Task: estimate the r2SCAN result for InGa2AlSb2As2 in Amm2 (remark: doubtful: the gap is so narrow that the bands may be inverted).
Answer: average electron effective mass 0.14 m_e

Q: What does HISS give for La2Au2SbP in P3m1?
A: The computed energy gap is 0.00 eV.

Q: What does r2SCAN give for NbTi3Sb2P2 in P3m1 (-1.5% uniaxial strain along [0001])?
A: The a-axis lattice constant is 3.676 angstrom, the c is 12.38 angstrom, the crystallographic density Dx is 6.212 g/cc, the average nearest-neighbour interatomic distance is 2.539 angstrom, the shortest P–neighbor distance in the first coordination shell is 2.428 angstrom and the longest P–neighbour distance in the first coordination sphere is 2.482 angstrom.

Task: estimate the r2SCAN result for YScIn2N4 in P4mm (-2% uniaxial strain along [001]).
Answer: a-axis lattice constant 3.362 angstrom, c 9.094 angstrom, crystallographic density Dx 6.779 g/cc, average nearest-neighbour interatomic distance 2.230 angstrom, shortest N–neighbor distance in the first coordination shell 2.189 angstrom and longest N–neighbour distance in the first coordination sphere 2.402 angstrom

Task: estimate the HSE06 result for Zr2MoTiSi4 in Pm (remark: doubtful: it includes the strain energy of another functional's geometry).
Answer: ΔHf -0.72 eV/atom

Task: estimate the mTASK result for Cs2AlF5 (cesium pentafluoroaluminate) in P4/mmm.
Answer: computed energy gap 9.45 eV

Q: What does HSE06 give for Ga5N4P in Imm2?
A: The computed smallest valence-to-conduction band gap at the same k-point is 0.635 eV.

Q: What does r2SCAN+rVV10 give for AlBAsSb in R3m (remark: doubtful: it includes the strain energy of another functional's geometry)?
A: The ΔHf is 0.30 eV/atom.

Task: estimate the SevenNet-l3i5 (machine-learned potential) result for W2Mo2Te5Se3 in Pm (remark: doubtful: it includes the strain energy of another functional's geometry).
Answer: ΔHf -0.33 eV/atom

Q: What does PBEsol give for ScAlN2 in R3m (+3% biaxial strain in the (0001) plane, other dimensions held) (remark: without LO-TO splitting)?
A: The ω_max(Γ) is 644 cm⁻¹.

Task: estimate the EAM (force field) result for Zr2PdAu in P4/mmm.
Answer: Voigt–Reuss–Hill shear modulus 23.39 GPa, polycrystalline Young's modulus (Hill) 66.49 GPa, C11 166.4 GPa, C12 124.7 GPa, C13 137.1 GPa and C33 140.9 GPa

Q: What does TASK give for Zn2SeTe in P-4m2?
A: The computed energy gap is 2.34 eV.
In the lab, ZnSe0.5Te0.5 (alloy, F-43m) shows a band gap of 2.12 eV.

Task: estimate the r2SCAN result for HfNH in F-43m.
Answer: Voigt–Reuss–Hill shear modulus 116.3 GPa, polycrystalline Young's modulus (Hill) 296.8 GPa, C11 411.4 GPa, C12 126.0 GPa and C44 101.4 GPa

Q: What does r2SCAN give for BaNiPF in P4/nmm (+0.8% biaxial strain in the (001) plane)?
A: The DOS near EF (about ±0.2 eV) is 0.372 states/eV per atom, the ΔE vs. the undeformed cell is 0.565 meV per atom and the average in-plane stress (σxx + σyy)/2 (tensile > 0) is 0.695 GPa.

Q: What does MACE-MPA-0 (machine-learned potential) give for CaY2Ag2Au in I4mm?
A: The lowest optical phonon frequency at Γ (imaginary shown as negative) is 19.86 cm⁻¹.

Q: What does r2SCAN give for cubic Laves phase NbCo2?
A: The DOS near EF (about ±0.2 eV) is 1.474 states/eV per atom.

Task: estimate the SG4 result for ZrNbCSi in P-3m1 (on the lattice of ZrNbCGe).
Answer: computed energy gap 0.00 eV

Q: What does LDA give for Sn2Pb4SiO8 in I-4m2 (remark: doubtful: it includes the strain energy of another functional's geometry)?
A: The ΔHf is -1.73 eV/atom.

Task: estimate the PET-OMat-S (machine-learned potential) result for Cd5S2SeTe2 in R3m.
Answer: mean atomic volume 30.8 A^3/atom

Task: estimate the LDA result for Ba2PtZnN in P4/mmm (remark: without LO-TO splitting).
Answer: ω_max(Γ) 869 cm⁻¹

Task: estimate the PET-MAD-S 1.6 (machine-learned potential) result for ZrSc2Pt3Pd3In3 in Imm2 (-2% biaxial strain in the (100) plane).
Answer: mean atomic volume 17.2 A^3/atom

Q: What does GW (G0W0@PBEsol) give for MgCN2 in R-3m?
A: The computed energy gap is 6.23 eV.

Task: estimate the PBEsol+DMFT result for TiW3 in P4/nmm.
Answer: computed energy gap 0.00 eV

Task: estimate the LDA result for perovskite potassium zinc fluoride (at 20 GPa).
Answer: computed smallest valence-to-conduction band gap at the same k-point 7.281 eV

Task: estimate the r2SCAN+rVV10 result for Fe3Pt3Sb2As in P-6.
Answer: DOS near EF (about ±0.2 eV) 0.629 states/eV per atom, spin polarization near the Fermi level -38.36 % and max. atomic spin moment ms 2.974 μB

Q: What does r2SCAN+D3(BJ) give for Cu2SnGeP4 in I-4?
A: The DOS near EF (about ±0.2 eV) is 0.475 states/eV per atom.

Task: estimate the vdW-DF3-opt2 result for D022 TaAl3 in I4/mmm.
Answer: lowest optical phonon frequency at Γ (imaginary shown as negative) 158.8 cm⁻¹

Q: What does LDA give for perovskite potassium tantalate (-1% uniaxial strain along [111])?
A: The ΔE vs. the undeformed cell is 1.134 meV per atom and the σ (uniaxial, tension positive) is -2.627 GPa.

Task: estimate the HSE06 result for WMo7 in Cmmm.
Answer: DOS near EF (about ±0.2 eV) 0.483 states/eV per atom

Task: estimate the r2SCAN result for CaCo2Ge2 in I4/mmm (on the lattice of BaCo2Ge2).
Answer: DOS near EF (about ±0.2 eV) 0.352 states/eV per atom

Q: What does r2SCAN give for Au2AgIn2Sn in P-4m2?
A: The DOS near EF (about ±0.2 eV) is 0.334 states/eV per atom.

Q: What does MACE-MPA-0 (machine-learned potential) give for MgY2Ag in P4/mmm?
A: The ΔHf is -0.22 eV/atom.